an additional C atom in a-W₆₄B₂₀N₁₆ (mean across supercells, quantum tunneling not included) was studied in r2SCAN + harmonic transition-state theory (remark: not checked against measurements; a cell of the glass isn't fully settled; the settled glass's own saddles weren't calculated, which makes the barrier unsure; an unconverged hop may be higher; a site's energy may be too low, if the glass itself settled; a most stable site has a host atom moved to another place, and a lower one may have been missed; for H in metallic glasses such barriers are mostly above the measured ones; a learned potential made the glass; may be off by several orders of magnitude), where its log10 of the diffusion coefficient in m²/s at 25 °C equals -52.4, its log10 of the diffusion coefficient in m²/s at 100 °C equals -43.2 and its log10 of the diffusion coefficient in m²/s at 400 °C equals -26.8.

Hᵢ–Sc_Mg in magnesium oxide (charge +1, spin 1/2, about C3v symmetry, nucleus: Sc with 1 H at 1.93 Å and 6 O at 2.11 to 2.13 Å, part of the defect, 1.93 Å from the atom with the most spin) was studied in r2SCAN on HSE06 geometries (remark: not checked against measurements; this charge is never the stable one), where its nuclear quadrupole coupling constant of ⁴⁵Sc equals 4.90 MHz.